| crystal | space group | system | theory | remark | surface energy γ [J/m^2] |
|---|---|---|---|---|---|
| ZnSnN2(10-10) | P31m, trigonal | - | r2SCAN+rVV10 | - | 1.44 |
| Cs2Ba4NiZn4Si29(112) | I-4, tetragonal | no spin | r²SCAN | - | 0.92 |
| KBa12Sr3Ir8Ta8O48(111) | F-43m, cubic | - | r²SCAN | - | 1.51 |
| TlIn3Se4 | I422 | (110) surface | r2SCAN+rVV10 | may be polar | 0.65 |
| (CO2)2(SO3) | C2 | (10-3) surface | r2SCAN+rVV10 | - | 0.12 |
| Ba2Ga6Sn9Sb2(100) | F-43m, cubic | - | r2SCAN+rVV10 | may be polar | 0.74 |
| LiAgZn4Al2O8(201) | P2_1, monoclinic | - | r²SCAN | - | 0.92 |
| GdTiO3(001) | Pnma, orthorhombic | - | r²SCAN | - | 1.38 |
| La5Y3O12 | Pm | (20-1) surface | r²SCAN | - | 0.77 |
| Bi2Te3(10-13) | P6_3mc, hexagonal | - | r2SCAN+D4 | - | 0.42 |
| Tm3Ru2(001) | I4/mmm, tetragonal | - | r²SCAN | - | 0.69 |
| Nb2W5C4O2N2(10-13) | P6_3/mmc, hexagonal | - | r²SCAN | perhaps lowered by a distortion | 2.82 |
| K3Pd8Hg(10-11) | P6_3/mmc, hexagonal | - | r²SCAN | - | 0.85 |
| LiCu3ZnSi2S7(010) | P1, triclinic | - | r²SCAN | - | 0.52 |
| Rh3In3Bi4 | Im-3m | (110) surface | r2SCAN+rVV10 | - | 0.70 |
| Ba2LaSF5(100) | P4/nmm, tetragonal | - | r²SCAN | - | 0.50 |